Computed values

Task: estimate the EV93 result for Cd2PdK2Cl8 in C2/m, #12 (remark: doubtful).
Answer: directional harmonic mean hole mass ⟨1/m_h*⟩⁻¹ 5.891 m₀

Task: estimate the r2SCAN meta-GGA result for MgGeAsP in I212121, #24.
Answer: directional harmonic mean hole mass ⟨1/m_h*⟩⁻¹ 0.258 m₀, isotropic shear modulus μ (Hill approximation) 32.54 GPa, polycrystalline Young's modulus (Hill) 83.84 GPa, ν (Hill average) 0.288, polycrystalline longitudinal sound velocity 5.495 km/s and transverse elastic wave velocity in the polycrystal 2.998 km/s

Q: What does mTASK give for Al5PAsSb3 in R3m, #160?
A: The directional harmonic mean hole mass ⟨1/m_h*⟩⁻¹ is 0.281 m₀.

Q: What does vdW-DF3-opt2 give for zinc metasilicate in Pnc2, #30?
A: The directional harmonic mean hole mass ⟨1/m_h*⟩⁻¹ is 1.851 m₀.

Task: estimate the DFT-LDA result for Sn2WMo2S10 in Cm (remark: doubtful: the gap is so narrow that the bands may be inverted).
Answer: directional harmonic mean hole mass ⟨1/m_h*⟩⁻¹ 0.367 m₀

Task: estimate the r2SCAN meta-GGA result for In4Al2P3Sb2As in R3 (remark: doubtful: the gap is so narrow that the bands may be inverted).
Answer: directional harmonic mean hole mass ⟨1/m_h*⟩⁻¹ 0.159 m₀

Task: estimate the TM result for Ca2AgAu3Ge2S4Se4 in P2.
Answer: directional harmonic mean hole mass ⟨1/m_h*⟩⁻¹ 0.645 m₀

Task: estimate the r2SCAN+D3(BJ) result for an isolated sheet of Sn4ZrS10 in C2/m, #12 (2-layer).
Answer: directional harmonic mean hole mass ⟨1/m_h*⟩⁻¹ 0.408 m₀

Q: What does r2SCAN meta-GGA give for an isolated sheet of PdP2S6 in C2, #5 (1-layer)?
A: The directional harmonic mean hole mass ⟨1/m_h*⟩⁻¹ is 0.636 m₀.

Task: estimate the r2SCAN meta-GGA result for Sc2SbAsO6 in Pm, #6 (remark: doubtful).
Answer: directional harmonic mean hole mass ⟨1/m_h*⟩⁻¹ 1.812 m₀

Task: estimate the r2SCAN+D3(BJ)-ATM result for Al4ScY3O12 in Pm, #6.
Answer: directional harmonic mean hole mass ⟨1/m_h*⟩⁻¹ 1.132 m₀ and mixing energy relative to ScAlO3 and YAlO3 in the Pnma structure 13.35 meV/atom

Q: What does AM05 give for Zn8Se4Te3S in R3m, #160?
A: The directional harmonic mean hole mass ⟨1/m_h*⟩⁻¹ is 0.227 m₀.

Task: estimate the DFT-LDA result for YNaRbCsCl6 in F-43m, #216 (remark: doubtful).
Answer: directional harmonic mean hole mass ⟨1/m_h*⟩⁻¹ 1.517 m₀

Q: What does r2SCAN meta-GGA give for Zn2OS in I-42d, #122?
A: The directional harmonic mean hole mass ⟨1/m_h*⟩⁻¹ is 0.551 m₀.

Q: What does r2SCAN+D3(BJ)-ATM give for LaNa2SbTe4 in P2/m, #10?
A: The directional harmonic mean hole mass ⟨1/m_h*⟩⁻¹ is 0.340 m₀.

Q: What does r2SCAN meta-GGA give for NaAg3ZrSe2S2 in Cmm2?
A: The directional harmonic mean hole mass ⟨1/m_h*⟩⁻¹ is 0.701 m₀, the isotropic shear modulus μ (Hill approximation) is 11.73 GPa, the polycrystalline Young's modulus (Hill) is 31.45 GPa, the mixing energy relative to NaAg3ZrSe4 and NaAg3ZrS4 in the P-43m structure is -1.912 meV/atom, the ν (Hill average) is 0.340 and the polycrystalline longitudinal sound velocity is 3.249 km/s.

Task: estimate the HSE06 hybrid DFT result for GaCdZnLiSe4 in I-4, #82.
Answer: directional harmonic mean hole mass ⟨1/m_h*⟩⁻¹ 0.384 m₀ and mixing energy relative to LiZn2GaSe4 and LiCd2GaSe4 in the I-42m structure -0.352 meV/atom

Task: estimate the DFT-LDA result for NbYSe4 in I41/a, #88 (remark: doubtful: the gap is so narrow that the bands may be inverted).
Answer: directional harmonic mean hole mass ⟨1/m_h*⟩⁻¹ 0.634 m₀

Q: What does r2SCAN+rVV10 give for Bi3SbP4S4 in P1, #1?
A: The directional harmonic mean hole mass ⟨1/m_h*⟩⁻¹ is 0.349 m₀.

Task: estimate the r2SCAN+rVV10 result for an isolated sheet of CoSb2O3Br2 in P-1, #2 (2-layer) (remark: not the ground state).
Answer: directional harmonic mean hole mass ⟨1/m_h*⟩⁻¹ 1.434 m₀ and largest on-site spin moment 2.546 μB

Task: estimate the r2SCAN meta-GGA result for WMoSSe3 in Pmc21.
Answer: directional harmonic mean hole mass ⟨1/m_h*⟩⁻¹ 0.893 m₀

Q: What does HSE06 hybrid DFT give for an isolated sheet of cobalt(III) chloride in C2/m, #12 (3-layer) (remark: doubtful)?
A: The directional harmonic mean hole mass ⟨1/m_h*⟩⁻¹ is 2.847 m₀.

Q: What does DFT-LDA give for an isolated sheet of VTe2H in R3m, #160 (3-layer)?
A: The directional harmonic mean hole mass ⟨1/m_h*⟩⁻¹ is 0.304 m₀.

Task: estimate the DFT (PBEsol) result for Bi2Ag3CuO6 in Pc, #7 (remark: doubtful).
Answer: directional harmonic mean hole mass ⟨1/m_h*⟩⁻¹ 1.782 m₀

Q: What does TASK give for Al2GaS3 in C2/m?
A: The directional harmonic mean hole mass ⟨1/m_h*⟩⁻¹ is 1.570 m₀.

Task: estimate the SCAN+rVV10 result for Sr2CaMgCl8 in Immm.
Answer: directional harmonic mean hole mass ⟨1/m_h*⟩⁻¹ 2.235 m₀ and mixing energy relative to SrCaCl4 and SrMgCl4 in the Cmmm structure 2.125 meV/atom

Task: estimate the DFT (PBEsol) result for CsMgAgS2 in Cmme (remark: doubtful).
Answer: directional harmonic mean hole mass ⟨1/m_h*⟩⁻¹ 0.563 m₀

Task: estimate the mBJ result for SnBaS3 in C2/m, #12.
Answer: directional harmonic mean hole mass ⟨1/m_h*⟩⁻¹ 1.443 m₀ and median optical transition energy 6.760 eV

Task: estimate the DFT (PBEsol) result for Cd3ZnAs4O14 in P1, #1.
Answer: directional harmonic mean hole mass ⟨1/m_h*⟩⁻¹ 2.017 m₀

Task: estimate the WC result for AuTlThSeS2 in Cmcm, #63.
Answer: directional harmonic mean hole mass ⟨1/m_h*⟩⁻¹ 0.708 m₀

Q: What does DFT-LDA give for K2CsBr3 in P-3m1, #164?
A: The directional harmonic mean hole mass ⟨1/m_h*⟩⁻¹ is 1.418 m₀.

Q: What does r2SCAN meta-GGA give for V4K3CsN8 in P-4m2, #115 (remark: doubtful)?
A: The directional harmonic mean hole mass ⟨1/m_h*⟩⁻¹ is 0.296 m₀.